{"formula": "PbInAu4Ag2Mg4", "sg": "P2/m", "xc": "r2SCAN", "mean distance from the Pb site to its 14 nearest neighbours [Å]": 3.147}